Simulation summary

At the DFT-PBEsol level, PtCu3Al6 (Pm) shows a density of states within about 0.2 eV of the Fermi energy of 0.266 states/eV per atom.
At the DFT (LDA) level, TiMnGa₂ (Cmmm, no. 65) shows a density of states within about 0.2 eV of the Fermi energy of 0.706 states/eV per atom, a near-E_F spin polarization of 5.78 % and a max. atomic spin moment m_s of 2.204 μ_B.